DFT results

BaH2At (Fmmm)
functional: r²SCAN+rVV10
formation energy: -0.97 eV/atom

Na3V(CO3)(PO4) (P2_1/m)
functional: r²SCAN+U
average electron effective mass: 0.63 m0